Simulation summary

formula; case; functional; remark; breaking Mo-O bond distance at the TS [Å]; magnitude of the imaginary frequency at the transition state in the rigid-slab approximation [1/cm]; net atomic Bader charges summed over the adsorbate in the transition state [e]; zero-point energy correction to the forward activation energy [eV]
elementary step MoOCl4* → MoCl4* + O* on H-covered Mo(321) with 10.8 preadsorbed H atoms per nm²; slab cell with a surface area of 1.11 nm²; rev-vdW-DF2; "the barrier may be too high, as the path starts above the reactants' lowest state; the layer rearranges into a higher form than its reference, and a lower one may exist; further bonds break past the saddle"; 2.14; 42; -2.06; -0.02